compound, symmetry, system, functional, result
MoNb2Al9, "Fmmm, #69", -, HSE06, atomic volume 15.4 Å^3/atom
NiCuIn4, P4/mmm, at 3 GPa, HSE06, electronic density of states near the Fermi level (within about 0.2 eV) 0.285 states/eV per atom